formula	system	theory	remark	change in adsorption energy from the clean surface (positive if weaker) [eV]
Ir(C2H4)2Cp adsorbed on Ir(111) precovered with 1.2 (Cp) per nm²	1.61 nm² cell	RPBE//rev-vdW-DF2	the same calculation in rev-vdW-DF2 missed its lab check on clean surfaces; it binds differently on the clean surface	0.09